DFT results

[r²SCAN+rVV10] CdMg5As2P2 (space group P3m1, No. 156): density = 3.63 g/cm³, cohesive energy = 3.02 eV/atom
[GGA-PBE] YNiAl2 (space group Cmcm): magnetic moment = 0.00 μB/atom
[r²SCAN] CdCu2Zr(100) slab (space group Fm-3m, No. 225): surface energy = 1.91 J/m2
[r²SCAN] RbPd2O4 (space group P2/m): formation energy = -0.80 eV/atom
[r²SCAN] Co2MnH3 (space group I41/amd, No. 141): density = 7.29 g/cm³, cohesive energy = 3.29 eV/atom, states at Fermi level = 0.275 per eV per atom
[r²SCAN+U+rVV10] VO(OH) (vanadium(III) oxyhydroxide) (space group P-1, No. 2): density = 3.82 g/cm³, energy above competing phases = 41 meV/atom [experiment: VO(OH) (montroseite, Pnma): density = 4 g/cm³]
[GGA-PBE] AlLiNa4O4 (space group C2/c, No. 15): magnetic moment = 0.00 μB/atom
[GGA-PBEsol] Ti2HfScN5 (space group Cm, No. 8): volume = 11.3 Å³/atom